Simulation summary

α-cristobalite SiO2(101) terminated by 4.9 non-geminal single silanol groups per nm², reaction O-SiMe3* + ZnEt2 → O-ZnEt* + SiMe3Et (inhibitor's displacement; following O-H* + SiMe3(NMe2) → O-SiMe3* + HNMe2; the grafted Si is bonded to one O of the surface), 1.63 nm² supercell by ωB97M-V//r2SCAN+rVV10 (remark: not checked against measurements) => barrier height referenced to the adsorbed state 1.97 eV, transition-state energy relative to the separated reactants 1.22 eV, backward barrier from the adsorbed products 1.71 eV, overall energy barrier including desorption (largest rise from any state to a later one) 1.97 eV
Si0.5Ge0.5(100)-(2×1), with one H on each dimer atom, etch step (*Si)SiF3 + HF(g) → *SiH + SiF4(g) (HF breaking the last Si-Si back bond; once the site has reacted with 2 HF), initial bond lengths of one Si at the site: Si–F 1.58, 1.59 and 1.59 Å, Si–Si 2.33 Å, 1.22 nm² surface cell by ωB97M-V//r2SCAN+rVV10 (remark: r2SCAN+rVV10 missed its lab check on barriers; one random arrangement of the alloy) => E(TS) − E(adsorbed state) 1.73 eV, transition-state energy relative to the separated reactants 1.45 eV, backward barrier from the adsorbed product state 3.25 eV
Si(100) (2×1) reconstructed surface with every dimer atom capped by one H, reaction Si-H* + GeCl4 → Si-Cl* + GeHCl3, surface cell area 1.18 nm² by HSE06-D3(BJ)//r2SCAN+rVV10 (remark: r2SCAN+rVV10 missed its lab check on barriers) => surface reaction barrier starting from the adsorbed state 1.38 eV, transition-state energy relative to the separated reactants 0.90 eV
GaN(10-10) clean surface, reaction NH3(g) → NH2* + H* (dissociative adsorption; NH2 goes to the Ga atom and H to the N atom) at two bonded surface atoms (bare Ga and bare N), 1.32 nm² supercell by r2SCAN+rVV10 (remark: this method missed its lab check on barriers) => barrier height referenced to the adsorbed state 0.85 eV, transition-state energy relative to the separated reactants -0.81 eV
clean Cu(111) surface, reaction [C2F3O2]* + Hf(NMe2)4 → NMe2* + [C2F3O2]Hf(NMe2)3* (Hf(NMe2)4 = tetrakis(dimethylamido)hafnium) at a full inhibitor layer of CF3COOH (bound by CF3COOH → C2O2F3* + ½ H2; 6.1 per nm²), surface cell area 1.48 nm² by optB88-vdW//r2SCAN+rVV10 (remark: not checked against measurements; a lower path may exist; from a constrained structure, not a true saddle; the adsorbed precursor is ionized, so this holds only at about one per cell) => surface reaction barrier starting from the adsorbed state 5.12 eV
Ge(100)-(2×1), with one H on each dimer atom, reaction Ge-H* + BuSH → Ge-SBu* + H2 (BuSH = butanethiol), 1.28 nm² cell by rev-vdW-DF2//r2SCAN+rVV10 (remark: r2SCAN+rVV10 missed its lab check on barriers) => surface reaction barrier starting from the adsorbed state 1.50 eV, transition-state energy relative to the separated reactants 1.14 eV
amorphous Si3N4 with 4.3 NH2 and 4.3 NH per nm², reaction [C5H7O2]* + Ru(EtCp)(dmpd) → dmpd* + [C5H7O2]Ru(EtCp) (Ru(EtCp)(dmpd) = (2,4-dimethylpentadienyl)(ethylcyclopentadienyl)ruthenium) at a full inhibitor layer of acetylacetone (enol) (bound by Hacac + NH2* → C5H7O2* + NH3; 3.4 per nm²), less one molecule per cell,, 1.16 nm² cell by HSE06-D3(BJ)//r2SCAN+rVV10 (remark: not checked against measurements; crowded by its periodic images; from a constrained structure, not a true saddle; its edge-sharing tetrahedra may be unusually reactive; one patch of a glass that a learned potential made; the slab has a lower form) => surface reaction barrier starting from the adsorbed state 7.35 eV
a-TiO2 with an OH site density of 4.1 sites/nm², reaction O-H* + HfCp2Cl2 → O-Hf(C5H5)2Cl* + HCl (HfCp2Cl2 = dichlorobis(cyclopentadienyl)hafnium), surface cell area 1.46 nm² by ωB97M-V//r2SCAN+rVV10 (remark: r2SCAN+rVV10 missed its lab check on barriers; a lower path may exist; one patch of a glass that a learned potential made; the saddle covers only part of the step) => surface reaction barrier starting from the adsorbed state 0.71 eV, transition-state energy relative to the separated reactants -0.81 eV
non-crystalline HfO2 with 6.7 F atoms per square nanometre, etch step *HfF5 + *O + HF(g) + HF(g) → *HfF5-F + *O-H + HF(g) (HF splitting its H-F bond over HfF5 and O, with a second HF as the proton's relay), at a site where one Hf atom starts bonded to F at 1.89, F at 2.06, F at 2.09, F at 2.15, F at 2.16, O at 1.96 Å, 1.19 nm² cell by rev-vdW-DF2//r2SCAN+rVV10 (remark: not checked against measurements; one patch of a glass that a learned potential made; one site of one small amorphous model; the barrier may be largely the molecule's release from another site; the surface is metastable, as it has a lower form) => E(TS) − E(adsorbed state) 0.53 eV, transition-state energy relative to the separated reactants -0.75 eV, backward barrier from an intermediate 0.57 eV
Ru(0001) clean surface, reaction RuCp2 → Ru(C5H5)* + C5H5* (dissociative adsorption), 1.01 nm² supercell by rev-vdW-DF2//r2SCAN+rVV10 (remark: r2SCAN+rVV10 missed its lab check on barriers; a higher saddle may lie on the way; crowded by its periodic images; the saddle covers only a later part of the step; the saddle may be that of another motion) => activation barrier from the start of the path 0.09 eV, transition-state energy relative to the separated reactants -2.29 eV, barrier for the reverse reaction 0.69 eV
amorphous Si2N2O with 1.7 NH2, 3.4 OH and 3.4 NH per nm², reaction NH2* + aniline → NHPh* + NH3 (surface group's replacement), cell area 1.18 nm² by r2SCAN+rVV10 (remark: not checked against measurements; a higher saddle may lie on the way; its edge-sharing tetrahedra may be unusually reactive; one patch of a glass that a learned potential made) => E_act (adsorbed reactants → TS) 1.60 eV, transition-state energy relative to the separated reactants 0.73 eV, backward activation energy from the adsorbed product complex 1.38 eV, overall energy barrier including desorption (largest rise from any state to a subsequent one) 1.60 eV
a-Al2O3 with an OH site density of 7.2 sites/nm², reaction CHO2* + H* → HCOOH at a full inhibitor layer of HCOOH (bound by HCOOH + OH* → CHO2* + H2O; 4.5 per nm²), surface cell area 1.11 nm² by ωB97M-V//r2SCAN+rVV10 (remark: r2SCAN+rVV10 missed its lab check on layers' densities and losses; one patch of a glass that a learned potential made; other bonds change too; the slab has a lower form) => reaction barrier 1.17 eV, reaction energy before product desorption 0.97 eV, reaction energy ΔE, products fully separated 1.50 eV, gaseous product desorption energy 0.53 eV
pristine TiN(100), reaction thiophene → C4H3S* + H* (by C-H scission, on the surface's metal atoms), surface cell area 1.16 nm² by rev-vdW-DF2//r2SCAN+rVV10 (remark: r2SCAN+rVV10 missed its lab check on barriers) => surface reaction barrier starting from the adsorbed state 1.71 eV, transition-state energy relative to the separated reactants 0.80 eV
amorphous InGaZnO4 surface bearing 6.9 OH groups per nm², reaction O-Sn(OMe)3* + H2O → O-Sn(OH)(OMe)2* + MeOH (co-reactant's ligand exchange; following O-H* + Sn(OMe)4 → O-Sn(OMe)3* + MeOH; the grafted Sn is bonded to one O and one OH of the surface), 1.16 nm² supercell by RPBE//r2SCAN+rVV10 (remark: r2SCAN+rVV10 missed its lab check on barriers; a higher saddle may lie on the way; one patch of a glass that a learned potential made; the barrier may be largely the molecule's release from another site) => barrier height referenced to the adsorbed state 0.69 eV, transition-state energy relative to the separated reactants 0.42 eV, backward barrier from the adsorbed products 0.70 eV, overall energy barrier including desorption (largest rise from any state to a later one) 0.69 eV
4H-SiC(000-1) with bilayer-height steps and H termination away from the reaction site, reaction AlCl3(g) → AlCl2* + Cl* (dissociative adsorption; AlCl2 goes to the Si atom and Cl to the C atom) at an atom of a step's edge and a top atom bonded to it (bare Si and bare C), 2.62 nm² supercell by r2SCAN+rVV10 (remark: this method missed its lab check on barriers) => barrier height referenced to the adsorbed state 3.01 eV, transition-state energy relative to the separated reactants -0.30 eV, barrier for the reverse reaction 0.68 eV
amorphous AlF3, ligand transfer F* + Hhfac → hfac* + HF, which hands hfac to a top Al atom (originally bonded to 5 F), 1.39 nm² supercell by HSE06-D3(BJ)//r2SCAN+rVV10 (remark: r2SCAN+rVV10 missed its lab check on barriers; a higher saddle may lie on the way; a lower path may exist; one site of one small amorphous model; the barrier may be largely the molecule's release from another site) => E(TS) − E(adsorbed state) 1.70 eV, transition-state energy relative to the separated reactants 0.16 eV, backward barrier from the adsorbed product state 0.11 eV
hydroxylated monoclinic ZrO2(-111), with 4.5 bridging OH per nm², reaction C6H11O* + H* → C6H12O at a full inhibitor layer of 3-hexyne (bound by hexyne + H* → C6H11*; 3.0 per nm²), 1.33 nm² cell by r2SCAN+rVV10 (remark: this method missed its lab check on layers' densities and losses) => reaction barrier 1.27 eV, reaction energy before product desorption 1.13 eV, reaction energy ΔE, products fully separated 2.34 eV, gaseous product desorption energy 1.21 eV
clean Si(001)-(2×1) under +3.0% biaxial strain, reaction Ga (adatom) + Si (top layer) → Ga (top layer) + Si (adatom) (an adatom's exchange into the top layer), 2.51 nm² supercell by RPBE//r2SCAN+rVV10 (remark: not checked against measurements; a bare dimer is flat rather than buckled in some state; on this stretched face a flat dimer may be lower) => activation energy Ea 1.51 eV, barrier for the reverse reaction 1.20 eV
Pt(111) with 8.4 F/nm² on the terrace, etch step *PtF3 + *F → PtF4(g) (the Pt is an adatom, and takes F from the terrace), 1.07 nm² supercell by rev-vdW-DF2//r2SCAN+rVV10 (remark: not checked against measurements; a higher saddle may lie on the way; its electronic state is in doubt) => energy barrier 0.54 eV
clean W(110) surface, reaction MoCl5 → MoCl5* (between the inhibitors) at a full inhibitor layer of ethanol (bound by EtOH → C2H5O* + ½ H2; 6.7 per nm²), less one molecule per cell,, surface cell area 1.48 nm² by rev-vdW-DF2//r2SCAN+rVV10 (remark: not checked against measurements; the adsorbed precursor is ionized, so this holds only at about one per cell; the inhibitors move aside, over an unknown barrier; the reference layer relaxed to a lower form; the top may be a constrained point on the way into the layer) => surface reaction barrier starting from the adsorbed state 0.84 eV
AlN(0001) with 0.75 ML NH2 + 0.25 ML NH3 on the surface Al atoms, reaction N-H* + HfCl4 → N-HfCl3* + HCl, surface cell area 1.00 nm² by optB88-vdW//r2SCAN+rVV10 (remark: r2SCAN+rVV10 missed its lab check on barriers; the polar slab has an unscreened field) => surface reaction barrier starting from the adsorbed state 1.01 eV, transition-state energy relative to the separated reactants -0.53 eV
a-Al2SiO5, reaction Si-O + NH3 → Si-NH2 + H-O of one molecule with one Si-O bond, at the bond with the most stable TS found by rev-vdW-DF2 on r2SCAN+rVV10 geometries (remark: barely checked against measurements; a learned potential made the glass; probably about 0.2 eV too low, to judge by coupled cluster on molecules; the search is unsure in glasses with a metal; the attacked bond doesn't fully break; includes the molecule's move from another atom, where it may react more easily) => activation barrier ΔE‡ referenced to the molecule's most stable precursor state at the bond 1.41 eV